Simulation summary

At the PBEsol level, the (110) facet of ordered Ta0.5Nb0.5W0.5Mo0.5 (F-43m) (9.1 Å film) shows a near-Fermi-level density of states (DOS, window half-width ≈ 0.2 eV) of 0.883 states/eV per atom.
According to r2SCAN, the (11-20) surface of CuGe (P63/mmc) (11.3 Å film) has a near-Fermi-level density of states (DOS, window half-width ≈ 0.2 eV) of 0.369 states/eV per atom.
According to PBEsol, a (11-20) film of WMoGe2 (about 10 Å thick, with As for the outermost Ge) has a near-Fermi-level density of states (DOS, window half-width ≈ 0.2 eV) of 0.681 states/eV per atom.
According to optPBE-vdW, the (100) facet of YNi4Sn6 (I-42m) (10.1 Å film) has a near-Fermi-level density of states (DOS, window half-width ≈ 0.2 eV) of 0.581 states/eV per atom.
According to r2SCAN, the (110) surface of WPtAu (P4/nmm) (9.8 Å film) has a near-Fermi-level density of states (DOS, window half-width ≈ 0.2 eV) of 0.573 states/eV per atom.
At the r2SCAN level, the (001) facet of PdAuCu3 (C2/c) (6.5 Å film) shows a near-Fermi-level density of states (DOS, window half-width ≈ 0.2 eV) of 0.301 states/eV per atom.
At the HSE06 level, the (101) surface of CaIr2Zn4 (I4/mmm) (4.1 Å film) shows a near-Fermi-level density of states (DOS, window half-width ≈ 0.2 eV) of 0.324 states/eV per atom.
According to r2SCAN, the (11-20) facet of VMo2C2 (R-3m) (10.3 Å film) has a near-Fermi-level density of states (DOS, window half-width ≈ 0.2 eV) of 0.669 states/eV per atom.